Simulation summary

According to r2SCAN+D3(BJ), the neutral point defect V(K) in monoclinic HfKO₃ [C2/m] (40-atom supercell, referenced to the pure elements) has a formation energy of 3.75 eV.
According to r2SCAN, the neutral point defect Liᵢ in monoclinic NiLa₂GeO₆ [C2/m] (30-atom supercell, referenced to the pure elements) (remark: not the ground state) has a formation energy of 2.50 eV.
According to HSE06, a neutral P-on-Ga antisite (site 1 of 6) in Ga6P4AsSb [Pm] (24-atom cell, from the pure elements) (remark: doubtful: it includes the strain energy of another functional's geometry) has a formation energy of 3.05 eV.
According to r2SCAN+D3(BJ)-ATM, the neutral point defect Oᵢ in tetragonal Ga₃CuBa [I4mm] (25-atom supercell, referenced to the pure elements) has a formation energy of -2.62 eV.
At the MACE-MPA-0 (machine-learned potential) level, the neutral point defect Agᵢ in tetragonal In₂AgAu₉ [P4/mmm] (24-atom supercell, referenced to the pure elements) shows a formation energy of 3.26 eV.
At the HSE06 level, the neutral point defect Sc(Rh) in cubic InCoRhSc [F4̄3m] (32-atom supercell, referenced to the pure elements) (remark: doubtful: it includes the strain energy of another functional's geometry) shows a formation energy of -1.14 eV.
At the PET-OMat-S (machine-learned potential) level, the neutral point defect Ga(Pt) (site 2 of 4) in tetragonal GaPt₉Hf₂ [P4/mmm] (24-atom supercell, referenced to the pure elements) shows a formation energy of 0.99 eV.
According to rVV10, the neutral point defect V(Se) (next to 2 Mo and 1 Sn) in monoclinic MoSnSe₄ [Cm] (36-atom supercell, referenced to the pure elements) has a formation energy of 1.18 eV.
According to PBEsol, the neutral point defect v(Lu) in tetragonal VLuNO [P4/mmm] (32-atom supercell, referenced to the pure elements) (remark: doubtful: two programs disagree under PBEsol) has a formation energy of 4.80 eV.
At the r2SCAN+rVV10 level, the neutral point defect Baᵢ in tetragonal NiBa₂O₄ [I4/mmm] (35-atom supercell, referenced to the pure elements) shows a formation energy of 0.26 eV.
According to PBEsol, the neutral point defect Zn(Mo) in tetragonal ZnRh₂Mo [P4/mmm] (32-atom supercell, referenced to the pure elements) has a formation energy of 0.38 eV.
At the SevenNet-l3i5 (machine-learned potential) level, the neutral point defect Csᵢ in trigonal BiMnCsCl₆ [P312] (27-atom supercell, referenced to the pure elements) shows a formation energy of -1.99 eV.
At the HSE06 level, the neutral point defect V(Sn) (next to 1 Co and 8 Sn) in trigonal Sn₈Co [P31m] (27-atom cell, Co-rich growth conditions) (remark: doubtful: it includes the strain energy of another functional's geometry) shows a formation energy of 0.25 eV.
At the PET-OMat-S (machine-learned potential) level, the neutral point defect As(P) (site 1 of 3) in orthorhombic In₇NP₃As₃ [Imm2] (28-atom supercell, referenced to the pure elements) shows a formation energy of 0.05 eV.
According to r2SCAN, the neutral point defect V(Se) (site 2 of 2) in monoclinic Y₂Se₃ [C2/m] (30-atom cell, Se-rich growth conditions) has a formation energy of 4.71 eV.
According to LDA, a neutral Bi interstitial in Bi2SbSe3 [P-3m1] (36-atom cell, from the pure elements) (remark: doubtful: it includes the strain energy of another functional's geometry) has a formation energy of 1.14 eV.
At the PBEsol level, the neutral point defect V(Ge) (site 1 of 2) in trigonal Y₂Ge [P31m] (27-atom cell, Y-rich growth conditions) shows a formation energy of 1.11 eV.
At the AM05 level, the neutral point defect Ti(Zr) in orthorhombic Ti₂Zr₂HfN₅ [Immm] (50-atom supercell, referenced to the pure elements) (remark: doubtful: it includes the strain energy of another functional's geometry) shows a formation energy of 0.22 eV.
According to optB88-vdW, a neutral Li-on-Ru antisite in LiSr2RuO6 [Fm-3m] (40-atom cell, from the pure elements) (remark: doubtful: it includes the strain energy of another functional's geometry) has a formation energy of 6.98 eV.
At the PET-OMAD-S (machine-learned potential) level, the neutral point defect Gaᵢ in tetragonal Ga₃In₅Ba₂ [P4̄m2] (30-atom supercell, referenced to the pure elements) shows a formation energy of 1.21 eV.
At the HSE06 level, a neutral Sn vacancy in La3CoAl3Sn2 [P31m] (27-atom cell, from the pure elements) (remark: doubtful: it includes the strain energy of another functional's geometry) shows a formation energy of 2.14 eV.
According to GAM, the neutral point defect Au(Y) in monoclinic AlAu₆Y [C2/m] (32-atom supercell, referenced to the pure elements) (remark: doubtful: it includes the strain energy of another functional's geometry) has a formation energy of 1.78 eV.
According to r2SCAN, the neutral point defect V(Sn) in monoclinic SnCu₄Mn [Cm] (36-atom supercell, referenced to the pure elements) has a formation energy of 2.30 eV.
At the r2SCAN level, the neutral point defect V(Ge) in tetragonal AuGeAs₂ [I4̄2d] (32-atom supercell, referenced to the pure elements) shows a formation energy of 2.16 eV.
According to LDA, the neutral point defect V(Sb) in monoclinic Y₄SbBi₃ [P2/c] (32-atom supercell, referenced to the pure elements) (remark: doubtful: it includes the strain energy of another functional's geometry) has a formation energy of 3.82 eV.
At the MACE-MPA-0+D3(BJ) (machine-learned potential) level, the neutral point defect Pdᵢ in monoclinic Zn₂Pd₃O₈ [C2/m] (26-atom supercell, referenced to the pure elements) shows a formation energy of 1.34 eV.
According to PBEsol, the neutral point defect V(Zr) (site 1 of 3) in trigonal Zr₃Hf₃C₂N₄ [P3m1] (36-atom supercell, referenced to the pure elements) has a formation energy of 5.84 eV.
At the SevenNet-0+D3(BJ) (machine-learned potential) level, the neutral point defect Gd(Sr) in Ruddlesden-Popper Al₂Gd₂SrO₇ (48-atom supercell, referenced to the pure elements) shows a formation energy of -0.34 eV.
At the PET-OMAD-S (machine-learned potential) level, the neutral point defect Nb(W) (next to 4 Nb and 4 W) in rhombohedral W₄Nb₃ [R3̄m] (28-atom cell, W-rich growth conditions) shows a formation energy of 0.19 eV.
At the PBEsol level, the neutral point defect V(Sn) (7-fold site) in triclinic Sn₂Au₃Sr [P1̄] (24-atom supercell, referenced to the pure elements) shows a formation energy of 1.29 eV.
According to r2SCAN+rVV10, the neutral point defect Rh(Ni) in orthorhombic NiRhIrHf [Pmmm] (32-atom supercell, referenced to the pure elements) has a formation energy of -0.38 eV.
According to LDA, a neutral C vacancy in Sn3Ge4C [P3m1] (32-atom cell, from the pure elements) (remark: doubtful: it includes the strain energy of another functional's geometry) has a formation energy of -2.44 eV.